Relaxed structures from a DFT study of interstitial Be at the In core of the 30° Shockley partial in InP (F-43m)

They can include metastable forms and reference structures, such as a clean host or a free molecule. Learned potentials proposed many of the starting structures, and made any amorphous part.

The defect in the dipole's cell (BeIn288P288, charge +2), relaxed in r2SCAN:
577
Lattice="22.3452 -20.4671 0.9988 21.172 20.4671 -0.9253 0 0 16.707" pbc="T T T"
P 13.004 9.803 -0.411
In 27.541 7.224 -0.26
P 27.513 9.776 -0.257
In 15.439 10.624 -0.275
In 29.907 10.644 -0.342
P 17.893 6.388 -0.231
P 25.138 6.378 -0.201
In 20.31 7.227 -0.196
P 20.285 9.782 -0.205
In 22.697 10.63 -0.202
P 15.476 13.19 -0.244
P 22.702 13.186 -0.158
In 17.903 14.035 -0.163
In 25.108 14.036 -0.196
P 17.978 16.597 -0.068
P 25.133 16.591 -0.112
In 20.404 17.468 -0.053
In 15.854 0.445 0.026
P 13.518 -0.478 0.135
In 13.548 -3.033 0.29
In 32.966 -6.33 0.448
In 11.177 -6.565 0.483
P 11.226 -4.051 0.493
P 33.143 -3.669 0.491
P 8.738 -7.284 0.621
In 6.35 -3.005 0.739
P 6.392 -0.441 0.871
In 35.601 -3.104 1.012
In 4.061 0.473 0.993
P 42.96 -0.439 1.1
P 35.586 -0.482 1.247
In 40.575 0.434 1.16
P 4.407 3.008 1.244
In 6.86 3.84 1.302
P 6.922 6.399 1.415
In 35.942 3.913 1.512
P 9.973 -0.636 1.629
P 35.975 6.451 1.555
In 9.359 7.216 1.608
P 11.888 2.926 1.712
P 33.535 3.14 1.684
In 31.144 7.284 1.695
P 31.133 9.826 1.726
In 11.794 10.681 1.658
In 14.297 3.831 1.837
P 14.24 6.39 1.758
P 28.765 6.372 1.813
In 16.667 7.226 1.848
P 16.654 9.785 1.827
In 26.31 10.629 1.838
P 31.301 -0.49 1.886
P 19.177 2.977 1.946
P 26.418 2.971 1.942
In 28.813 3.816 1.861
P 21.521 6.378 1.9
In 23.928 7.228 1.888
P 23.903 9.782 1.883
In 19.075 10.629 1.883
P 19.097 13.189 1.929
P 26.306 13.183 1.878
In 21.513 14.044 1.941
In 21.586 3.825 1.96
P 21.572 16.603 2.037
In 23.985 17.469 2.003
P 24.155 -0.449 2.095
In 12.241 0.414 2.138
In 19.339 0.428 2.123
In 26.535 0.424 2.065
In 21.943 -16.612 2.248
P 21.945 -3.836 2.245
In 24.363 -2.999 2.24
P 16.94 -0.425 2.177
P 19.53 -17.479 2.294
P 22.008 -14.056 2.332
In 24.426 -13.205 2.337
In 22 -6.391 2.329
P 29.261 -3.832 2.323
In 17.1 -2.978 2.292
In 17.211 -13.181 2.394
P 17.206 -10.632 2.423
P 24.449 -10.646 2.365
In 19.616 -9.787 2.37
In 26.87 -9.803 2.41
P 19.588 -7.233 2.351
P 26.866 -7.241 2.372
In 14.752 -6.402 2.443
In 29.287 -6.396 2.448
P 14.708 -3.846 2.404
P 31.727 -10.668 2.548
In 9.963 -3.101 2.476
In 31.693 -3.014 2.479
In 33.517 0.725 2.469
In 12.375 -9.817 2.563
P 12.357 -7.27 2.606
P 34.169 -7.191 2.597
In 7.534 -6.435 2.718
P 7.56 -3.884 2.778
In 7.823 0.433 2.801
In 36.627 -6.455 2.858
P 36.78 -3.901 3.074
In 39.195 -3.019 3.062
P 2.973 -0.437 3.1
P 39.364 -0.459 3.228
In 0.588 0.44 3.161
In 36.999 0.414 3.369
P 8.131 2.934 3.374
P 37.1 2.978 3.57
In 10.588 3.73 3.739
P 10.58 6.317 3.72
In 34.78 7.283 3.662
In 32.38 4.01 3.796
P 32.35 6.525 3.793
In 12.995 7.217 3.828
P 13.002 9.796 3.77
In 29.927 10.656 3.828
P 30.047 2.969 3.936
P 17.883 6.376 3.949
In 27.554 7.234 3.903
P 27.527 9.787 3.913
In 15.436 10.614 3.915
P 15.519 2.976 3.964
In 17.946 3.819 4.019
In 25.206 3.83 4.025
P 25.15 6.381 3.97
In 20.302 7.224 3.983
P 20.285 9.782 3.974
In 22.698 10.635 3.976
P 15.472 13.176 3.962
P 22.715 13.195 4.02
In 17.895 14.029 4.025
In 25.126 14.053 3.981
In 30.112 0.406 4.08
P 22.811 2.97 4.052
P 25.19 16.615 4.067
In 20.399 17.461 4.148
P 27.741 -0.461 4.16
P 20.575 -0.439 4.197
In 15.654 0.43 4.228
In 22.962 0.419 4.176
P 17.986 16.589 4.161
P 23.13 -17.471 4.335
In 25.553 -16.609 4.34
In 20.726 -2.99 4.328
In 18.336 -16.616 4.393
P 25.628 -14.052 4.43
In 20.804 -13.202 4.426
P 23.211 -7.241 4.426
In 18.38 -6.391 4.442
In 25.63 -6.406 4.449
P 18.323 -3.837 4.37
P 25.573 -3.848 4.358
In 27.99 -3.009 4.387
P 13.217 -0.433 4.363
P 18.391 -14.059 4.47
In 28.053 -13.208 4.496
P 20.815 -10.645 4.458
P 28.091 -10.645 4.51
In 16.006 -9.792 4.523
In 23.23 -9.798 4.45
P 15.977 -7.243 4.514
In 13.475 -2.984 4.471
P 13.605 -10.648 4.62
In 30.517 -9.801 4.623
P 30.534 -7.223 4.558
P 33.005 -3.75 4.622
In 11.115 -6.358 4.669
In 32.955 -6.34 4.678
P 11.058 -3.768 4.686
P 8.735 -7.26 4.795
In 6.435 -2.998 4.909
P 6.734 -0.437 4.996
In 35.463 -2.999 5.081
In 4.29 0.429 5.137
P 42.879 -0.443 5.29
In 33.578 0.649 5.306
In 40.498 0.438 5.373
P 4.442 2.984 5.412
P 35.823 -0.476 5.466
In 6.882 3.818 5.461
P 6.93 6.381 5.58
In 35.963 3.913 5.681
P 35.979 6.452 5.739
In 9.361 7.205 5.781
In 11.793 10.665 5.846
P 11.835 2.891 5.919
P 33.566 3.12 5.863
P 14.222 6.37 5.944
In 31.138 7.303 5.901
P 31.131 9.841 5.912
In 14.266 3.802 6.027
In 28.806 3.836 6.009
P 28.76 6.389 5.988
In 16.654 7.211 6.028
P 16.649 9.772 6.012
In 26.311 10.62 6.01
P 19.186 2.975 6.117
P 26.418 2.969 6.112
In 21.594 3.823 6.131
P 21.525 6.376 6.072
In 23.933 7.224 6.058
P 23.903 9.778 6.057
In 19.071 10.622 6.062
P 19.097 13.182 6.111
P 26.302 13.173 6.058
In 21.512 14.042 6.116
P 31.435 -0.415 6.163
In 26.54 0.419 6.244
P 21.581 16.601 6.221
In 23.991 17.478 6.17
P 16.962 -0.435 6.273
P 24.155 -0.447 6.28
In 19.355 0.426 6.257
In 21.93 -16.611 6.429
P 21.926 -3.839 6.434
In 17.102 -2.986 6.445
In 24.335 -2.998 6.43
P 19.513 -17.476 6.476
P 22 -14.055 6.51
In 24.416 -13.198 6.516
P 24.445 -10.641 6.542
P 19.582 -7.234 6.536
In 21.993 -6.394 6.51
P 14.711 -3.854 6.529
P 29.25 -3.823 6.512
In 17.215 -13.181 6.573
P 17.205 -10.631 6.608
In 19.615 -9.788 6.552
In 26.867 -9.801 6.59
P 26.863 -7.238 6.551
In 14.76 -6.408 6.601
In 29.284 -6.391 6.626
In 31.668 -2.946 6.626
In 12.098 0.406 6.558
P 31.726 -10.685 6.73
In 12.377 -9.819 6.701
P 12.362 -7.273 6.697
P 34.163 -7.223 6.794
In 7.53 -6.451 6.904
In 9.928 -3.101 6.915
In 36.597 -6.417 7.036
P 7.53 -3.905 6.998
P 36.655 -3.852 7.18
In 39.097 -3.003 7.233
P 2.998 -0.426 7.191
In 7.679 0.449 7.229
In 0.603 0.438 7.283
P 39.304 -0.445 7.457
In 36.934 0.474 7.598
P 8.088 2.968 7.578
P 9.929 -0.628 7.739
P 37.101 3.017 7.762
In 34.767 7.293 7.841
In 10.558 3.747 7.937
P 10.572 6.327 7.902
In 32.356 3.918 7.961
P 32.358 6.461 7.963
In 12.991 7.226 8.013
P 12.997 9.804 7.963
In 29.909 10.645 8.012
P 15.549 2.979 8.135
P 29.995 3.013 8.116
P 17.894 6.385 8.124
P 25.141 6.375 8.147
In 27.543 7.224 8.084
P 20.288 9.779 8.149
P 27.515 9.776 8.092
In 15.43 10.63 8.089
P 15.459 13.196 8.13
In 30.143 0.478 8.193
P 22.807 2.967 8.229
In 17.963 3.834 8.189
In 25.206 3.823 8.198
In 20.311 7.225 8.157
In 22.7 10.628 8.15
P 22.705 13.183 8.196
In 17.887 14.039 8.198
In 25.111 14.034 8.157
P 25.139 16.589 8.246
P 27.775 -0.44 8.326
P 17.944 16.6 8.316
In 20.378 17.467 8.317
P 20.533 -0.433 8.379
In 15.852 0.445 8.379
In 22.934 0.415 8.353
P 23.134 -17.474 8.504
In 25.56 -16.614 8.499
P 25.566 -3.841 8.534
In 20.699 -2.985 8.509
P 13.517 -0.478 8.487
In 18.341 -16.608 8.584
P 25.629 -14.057 8.597
In 20.805 -13.201 8.608
P 20.818 -10.645 8.636
In 23.231 -9.798 8.63
P 23.211 -7.241 8.603
In 18.365 -6.387 8.622
In 25.626 -6.399 8.625
P 18.294 -3.831 8.55
In 13.55 -3.033 8.642
In 27.978 -2.99 8.565
P 18.394 -14.054 8.652
In 28.058 -13.224 8.664
P 28.088 -10.657 8.684
In 15.989 -9.789 8.702
P 15.957 -7.235 8.696
P 30.523 -7.231 8.733
P 13.578 -10.624 8.799
In 30.512 -9.807 8.798
In 11.179 -6.565 8.837
P 11.229 -4.05 8.846
P 32.965 -3.747 8.772
In 32.941 -6.336 8.852
P 8.74 -7.283 8.974
In 6.354 -3.005 9.094
In 35.407 -2.962 9.248
P 6.391 -0.442 9.226
In 4.058 0.471 9.349
P 42.947 -0.44 9.458
In 40.556 0.426 9.529
P 35.63 -0.415 9.626
P 4.405 3.005 9.6
In 6.858 3.836 9.657
P 6.92 6.394 9.771
In 35.942 3.899 9.877
P 35.971 6.442 9.912
P 9.973 -0.636 9.982
In 9.358 7.207 9.965
In 11.78 10.696 10.031
P 11.889 2.925 10.067
P 33.531 3.126 10.054
P 14.241 6.389 10.114
In 31.145 7.293 10.056
P 31.133 9.834 10.084
In 14.298 3.83 10.191
In 28.797 3.851 10.216
P 28.759 6.4 10.172
In 16.667 7.226 10.201
In 23.931 7.226 10.237
P 16.656 9.785 10.18
P 23.906 9.779 10.235
In 19.077 10.629 10.236
In 26.312 10.627 10.189
P 26.31 13.181 10.23
P 31.268 -0.473 10.313
P 19.179 2.974 10.297
P 26.415 2.974 10.294
In 21.588 3.822 10.308
P 21.523 6.376 10.251
P 19.098 13.188 10.279
In 21.512 14.042 10.293
P 24.161 -0.444 10.445
In 26.547 0.424 10.396
P 21.57 16.601 10.39
In 23.982 17.469 10.356
P 16.941 -0.426 10.528
In 12.242 0.413 10.491
In 19.34 0.426 10.473
In 33.503 0.645 10.542
In 21.936 -16.617 10.606
P 21.921 -3.838 10.604
In 17.102 -2.979 10.645
In 24.329 -2.996 10.604
P 19.524 -17.484 10.656
P 22.003 -14.061 10.688
In 24.42 -13.21 10.692
P 24.441 -10.651 10.72
In 19.612 -9.791 10.726
P 19.583 -7.237 10.706
P 26.846 -7.248 10.726
In 21.994 -6.393 10.685
P 29.212 -3.836 10.684
In 17.207 -13.186 10.75
P 17.203 -10.636 10.778
In 26.861 -9.809 10.762
In 14.754 -6.401 10.798
In 29.262 -6.398 10.792
P 14.709 -3.846 10.758
In 9.966 -3.101 10.83
In 31.638 -2.991 10.803
P 31.724 -10.681 10.908
In 12.378 -9.815 10.92
P 12.359 -7.268 10.962
P 34.134 -7.183 10.992
In 7.536 -6.435 11.071
P 7.564 -3.885 11.132
In 36.579 -6.404 11.204
In 7.824 0.433 11.155
P 36.595 -3.84 11.355
In 39.066 -3.018 11.41
P 2.969 -0.437 11.455
In 0.582 0.438 11.516
P 39.349 -0.465 11.601
In 36.972 0.382 11.709
P 8.133 2.934 11.729
P 37.095 2.956 11.931
In 34.779 7.274 12.019
In 10.591 3.729 12.095
P 10.582 6.316 12.077
P 32.348 6.515 12.148
P 13.005 9.797 12.125
In 32.375 3.997 12.162
In 12.997 7.219 12.184
In 29.926 10.659 12.186
In 30.039 0.461 12.337
P 15.521 2.974 12.316
P 30.02 3.007 12.303
P 17.887 6.374 12.301
P 25.147 6.385 12.325
In 20.305 7.222 12.334
In 27.547 7.244 12.265
P 20.289 9.779 12.324
P 27.525 9.795 12.271
In 15.434 10.63 12.258
In 22.702 10.633 12.327
P 15.464 13.195 12.286
In 25.128 14.051 12.332
P 22.805 2.97 12.405
In 17.948 3.817 12.371
In 25.198 3.833 12.373
P 22.719 13.192 12.369
In 17.89 14.033 12.369
P 25.194 16.613 12.416
P 27.704 -0.46 12.529
P 20.57 -0.44 12.548
In 22.956 0.42 12.523
P 17.95 16.593 12.475
In 20.372 17.464 12.483
In 15.656 0.428 12.581
P 23.129 -17.473 12.691
In 25.551 -16.609 12.694
P 18.317 -3.84 12.728
P 25.547 -3.847 12.713
In 20.718 -2.991 12.692
P 13.218 -0.433 12.717
In 18.322 -16.623 12.754
P 18.387 -14.065 12.826
P 25.627 -14.052 12.785
In 20.799 -13.205 12.782
P 20.813 -10.648 12.813
In 23.228 -9.799 12.806
P 23.207 -7.242 12.782
In 18.378 -6.394 12.798
In 25.625 -6.404 12.808
In 13.476 -2.984 12.825
In 27.957 -3.014 12.75
In 28.051 -13.206 12.85
P 28.087 -10.643 12.863
In 16.004 -9.796 12.878
P 15.976 -7.247 12.87
P 30.516 -7.226 12.895
P 13.604 -10.656 12.975
In 30.512 -9.8 12.973
In 11.116 -6.357 13.023
In 32.891 -6.245 13.032
P 11.06 -3.767 13.041
P 32.792 -3.641 13.082
P 8.735 -7.258 13.151
In 6.437 -2.997 13.26
P 6.735 -0.437 13.349
In 35.335 -2.986 13.443
In 33.523 0.611 13.425
In 4.292 0.432 13.489
P 42.876 -0.443 13.647
In 40.494 0.434 13.723
P 35.789 -0.476 13.844
P 4.445 2.987 13.764
In 6.884 3.822 13.814
P 6.933 6.387 13.933
In 35.934 3.873 14.034
P 35.968 6.421 14.094
In 9.364 7.214 14.134
P 33.537 3.05 14.209
In 11.793 10.686 14.187
Be 31.255 -2.788 14.308
P 11.838 2.891 14.274
P 14.227 6.366 14.294
P 28.754 6.397 14.349
In 31.138 7.298 14.255
P 31.13 9.836 14.266
In 14.269 3.799 14.38
In 28.782 3.848 14.377
P 21.524 6.377 14.427
In 16.656 7.214 14.376
In 23.931 7.225 14.415
P 16.652 9.776 14.351
P 23.902 9.778 14.412
In 19.074 10.623 14.41
In 26.309 10.623 14.368
P 26.301 13.175 14.413
P 31.352 -0.616 14.476
P 19.184 2.975 14.472
P 26.398 2.979 14.47
In 21.591 3.824 14.486
P 19.1 13.183 14.451
In 21.515 14.042 14.463
P 21.579 16.602 14.549
In 23.99 17.479 14.512
P 24.125 -0.452 14.636
P 16.962 -0.436 14.627
In 19.354 0.425 14.611
In 26.494 0.432 14.589
P 19.514 -17.478 14.831
In 21.929 -16.607 14.783
P 21.926 -3.841 14.796
P 29.388 -3.728 14.791
In 17.1 -2.987 14.803
In 24.338 -3.002 14.798
P 22.005 -14.05 14.864
In 17.201 -13.195 14.927
In 24.422 -13.186 14.87
P 24.459 -10.626 14.896
In 19.61 -9.794 14.907
In 26.883 -9.77 14.941
P 19.58 -7.239 14.892
P 26.897 -7.201 14.903
In 21.992 -6.396 14.868
In 29.317 -6.305 14.943
P 14.709 -3.856 14.885
In 12.1 0.406 14.912
P 17.2 -10.642 14.962
In 14.758 -6.41 14.956
P 31.73 -10.673 15.08
In 12.376 -9.821 15.054
P 12.36 -7.276 15.051
P 34.17 -7.193 15.101
In 7.529 -6.45 15.259
In 9.927 -3.1 15.269
In 36.614 -6.408 15.371
P 7.529 -3.904 15.352
P 36.658 -3.849 15.499
P 3.003 -0.425 15.543
In 39.101 -3.006 15.565
In 0.612 0.442 15.63
In 7.68 0.45 15.582
P 39.305 -0.449 15.813
P 8.089 2.97 15.93
In 36.93 0.449 15.952
P 9.929 -0.627 16.093
P 37.095 2.999 16.118
In 34.761 7.282 16.188
In 10.559 3.75 16.29
In 32.35 3.889 16.298
P 10.574 6.331 16.254
P 32.355 6.436 16.31
In 33.167 -1.108 16.447
P 29.992 2.969 16.45
In 12.994 7.224 16.359
In 30.039 0.425 16.497
P 15.55 2.979 16.489
In 17.963 3.837 16.543
P 22.801 2.968 16.588
In 25.197 3.827 16.562
P 27.698 -0.458 16.675
P 20.526 -0.434 16.736
In 22.924 0.416 16.715
P 23.141 -17.47 16.854
In 18.332 -16.613 16.933
In 25.566 -16.606 16.851
P 25.637 -14.047 16.949
P 18.294 -3.832 16.907
P 25.624 -3.837 16.878
In 20.7 -2.986 16.868
In 28.058 -2.991 16.862
P 18.393 -14.057 17.004
In 20.804 -13.2 16.959
In 28.066 -13.208 17.014
P 20.822 -10.643 16.989
P 28.101 -10.637 17.035
In 23.237 -9.794 16.982
P 15.955 -7.238 17.05
P 23.224 -7.236 16.956
In 18.363 -6.389 16.976
In 25.641 -6.394 16.976
In 15.986 -9.793 17.054
In 30.524 -9.776 17.143
P 30.536 -7.182 17.068
P 13.574 -10.633 17.15
